According to DFT-PBEsol, the (001) face of PtGe₂ (platinum digermanide) [Pnnm, no. 58] (5.8 Å film) has a density of states within about 0.2 eV of the Fermi level of 0.507 states/eV per atom.
According to DFT-PBE, a (112̄0)-oriented CsKBr₂ surface [R3̄m, no. 166] (9.9 Å film) has an electron affinity of 1.66 eV.
At the DFT-r2SCAN level, InAl₅As₆ [P1, no. 1] shows a lattice constant a of 4.052 Å, a lattice constant b of 6.669 Å and a lattice constant c of 10.72 Å.
According to DFT-r2SCAN, CoAuSi2 [Pmn21] has a density of states within about 0.2 eV of the Fermi level of 0.352 states/eV per atom.
According to DFT-PBEsol, a (112̄0)-oriented hcp platinum surface [P6₃/mmc, no. 194] (9.7 Å film) (remark: doubtful) has a density of states within about 0.2 eV of the Fermi level of 1.663 states/eV per atom.
According to DFT-PBEsol, Fe at the Zn position (Fe_{Zn}) (next to 2 S and 2 Se) in Mg₃Zn₃S₂Se₄ [P4̄m2, no. 115] (8.33% Fe) has a theoretical widest gap near the Fermi level of 0.782 eV and a theoretical gap between filled and empty levels of 0.020 eV.
At the revPBE level, a (110)-oriented PtNiGeSi surface [P4mm, no. 99] (4.8 Å film) (remark: doubtful: it includes the strain energy of another functional's geometry) shows a surface energy of 0.69 J/m².
According to DFT-HSE06, a 2D sheet of HfZrS₄ has an electron affinity of 5.02 eV.